Hg₂Zn₂Se₃S (No. 5) | DD-r2SCANH with spin-orbit coupling | offset of the lowest direct gap above the band gap computed with DD-r²SCANH: 0.00 eV
Zn₃Se₂S (No. 9) | DD-r2SCANH with spin-orbit coupling | offset of the lowest direct gap above the band gap computed with DD-r²SCANH: 0.00 eV
CoAlO3 (Pna21) | DD-r2SCANH | offset of the lowest direct gap above the band gap computed with DD-r²SCANH: 0.00 eV
K₃SnPo₃ (No. 14) | DD-r2SCANH with spin-orbit coupling | offset of the lowest direct gap above the band gap computed with DD-r²SCANH: 0.05 eV
scheelite-type strontium molybdate(VI) (No. 88) | DD-r2SCANH with spin-orbit coupling | offset of the lowest direct gap above the band gap computed with DD-r²SCANH: 0.00 eV
LaRhO3 (Pnma) | DD-r2SCANH with spin-orbit coupling | offset of the lowest direct gap above the band gap computed with DD-r²SCANH: 0.00 eV
Hg₄GeS₆ (No. 9) | DD-r2SCANH with spin-orbit coupling | offset of the lowest direct gap above the band gap computed with DD-r²SCANH: 0.00 eV
ZnSiN2 (Pmc21) | DD-r2SCANH with spin-orbit coupling | offset of the lowest direct gap above the band gap computed with DD-r²SCANH: 0.02 eV
Ga₃F₈ (No. 9) | DD-r2SCANH with spin-orbit coupling | offset of the lowest direct gap above the band gap computed with DD-r²SCANH: 0.01 eV
La3AsSe3 (R3c) | DD-r2SCANH with spin-orbit coupling | offset of the lowest direct gap above the band gap computed with DD-r²SCANH: 0.00 eV
B-ditantalum pentoxide (No. 15) | DD-r2SCANH with spin-orbit coupling | offset of the lowest direct gap above the band gap computed with DD-r²SCANH: 0.22 eV
In2TeS4 (I4/m) | DD-r2SCANH with spin-orbit coupling | offset of the lowest direct gap above the band gap computed with DD-r²SCANH: 0.32 eV
ZnB2O4 (R-3) | DD-r2SCANH with spin-orbit coupling | offset of the lowest direct gap above the band gap computed with DD-r²SCANH: 0.17 eV
Ba4Al6O12(O2) (Cmc21) | DD-r2SCANH with spin-orbit coupling | offset of the lowest direct gap above the band gap computed with DD-r²SCANH: 0.00 eV
LiBaSb (No. 194) | DD-r2SCANH with spin-orbit coupling | offset of the lowest direct gap above the band gap computed with DD-r²SCANH: 0.17 eV
Cs₂Cd₂O₃ (No. 11) | DD-r2SCANH with spin-orbit coupling | offset of the lowest direct gap above the band gap computed with DD-r²SCANH: 0.00 eV
Cd3Te2S (P3m1) | DD-r2SCANH with spin-orbit coupling | offset of the lowest direct gap above the band gap computed with DD-r²SCANH: 0.00 eV
Tl₂CuVSe₄ (No. 70) | DD-r2SCANH with spin-orbit coupling | offset of the lowest direct gap above the band gap computed with DD-r²SCANH: 0.15 eV
Ag3TaS4 (P-43m) | DD-r2SCANH with spin-orbit coupling | offset of the lowest direct gap above the band gap computed with DD-r²SCANH: 0.57 eV
InAl(PO₄)₂ (No. 12) | DD-r2SCANH with spin-orbit coupling | offset of the lowest direct gap above the band gap computed with DD-r²SCANH: 0.26 eV
CuScS₂ (No. 12) | DD-r2SCANH with spin-orbit coupling | offset of the lowest direct gap above the band gap computed with DD-r²SCANH: 0.00 eV
In₄AlAs₅ (No. 82) | DD-r2SCANH with spin-orbit coupling | offset of the lowest direct gap above the band gap computed with DD-r²SCANH: 0.00 eV
Al3TaN4 (P63/mmc) | DD-r2SCANH with spin-orbit coupling | offset of the lowest direct gap above the band gap computed with DD-r²SCANH: 0.07 eV
Hg₂CdZnS₄ (No. 121) | DD-r2SCANH with spin-orbit coupling | offset of the lowest direct gap above the band gap computed with DD-r²SCANH: 0.00 eV